At the r²SCAN level, monoclinic Pa-Hf-Co compound PaHfCo₂ (space group No. 11) shows a ρ of 13.01 g/cm^3, a ΔE vs. competing phases of 4 meV atom⁻¹, a cohesive energy of the solid of 5.85 eV atom⁻¹ and a DOS at the Fermi level of 0.49 per eV per atom.

At the Meep, on r2SCAN level, Hf4CN (space group Imma) shows an extinction ratio of the wire grid at 365 nm of 18.6 dB and a WGP transmittance at 365 nm of 64 %.

According to HSE06, CuMg2InSe4 (space group Pmn21) has a computed direct band gap of 1.89 eV.

According to HSE06, tetragonal copper beryllium gallium selenide CuBe₂GaSe₄ (space group No. 121) has a computed direct band gap of 2.87 eV.

According to r²SCAN, rhombohedral barium tin oxide BaSn₃O₄ (space group No. 160) has a formation energy of -1.70 eV atom⁻¹.

At the r²SCAN level, monoclinic GeSi₃Zr₄ (space group No. 11) shows an absolute ratio of negative- to positive-Grüneisen mode contributions to thermal expansion at 300 K, calculated with r²SCAN of 0.00 % and an orientationally averaged coefficient of linear thermal expansion α_L at 300 K from fully quasiharmonic r²SCAN calculations of 8.2 ×10⁻⁶ K⁻¹.

According to r2SCAN+rVV10, averaged at 300 K, hexagonal indium gallium selenide InGaSe₃ (space group No. 169) has an average hole effective mass of 2.15 mₑ.

According to r²SCAN, triclinic bismuth molybdenum oxide BiMoO₄ (space group No. 2) has a net magnetic moment μ of 0.00 Bohr magnetons per atom.

At the HSE06 level, triclinic hafnium zirconium oxide Hf₇ZrO₁₆ (space group No. 1) shows a computed bandgap energy of 5.91 eV.

According to r2SCAN+rVV10, trigonal GeInTe₃ (space group No. 162) has an interband spacing to the next-higher band at the electron band edge of 0.08 eV, a minimum VB1–VB2 splitting over states near the VBM of 0.00 eV, a smallest principal effective mass of holes of 0.43 mₑ, a largest principal effective mass of holes of 0.79 mₑ, a splitting between the spin-up and spin-down valence band maxima of 0.00 eV and a splitting between the top two valence bands at the VBM of 0.00 eV.

According to r2SCAN+rVV10, orthorhombic barium silicide BaSi (space group No. 63) has a ρ of 4.42 g/cm^3, a ΔE vs. competing phases of -27 meV atom⁻¹, a cohesive energy of the solid of 4.08 eV atom⁻¹ and a DOS at the Fermi level of 0.25 per eV per atom. As measured, it has a density of 4.433 g/cm³ (X-ray).

At the r2SCAN, from the Fermi surface level, tetragonal Y-Ir-In compound Y₂Ir₂In (space group No. 127) shows a mean free-carrier plasma frequency ω_pl of 3.55 eV.